Calculated properties

a-Ga-Zn-O (cation ratio Ga:Zn = 1:1), Zn atom (bonded to 4 O at 1.93 to 2.09 Å), defect-free, quenched sample 5 by LAK on r2SCAN geometries (remark: such values missed their lab check; a learned potential made the glass) -> ⁶⁷Zn NQCC (C_Q) 21.9 MHz
a-In-Zn-O (cation ratio In:Zn = 1:5), Zn atom (bonded to 4 O; 3.61 Å from the defect) at an O vacancy holding two H (charge +2; as one H on metal and a hydroxyl; the missing O was bonded to 2 In and 2 Zn; nearest metals Zn at 1.9 Å, Zn at 1.9 Å, In at 2.6 Å, In at 2.9 Å and Zn at 3.3 Å) by r2SCAN (remark: such values missed their lab check; a learned potential made the glass) -> ⁶⁷Zn NQCC (C_Q) -10.3 MHz, asymmetry η<sub>Q</sub> of the quadrupole coupling tensor 0.74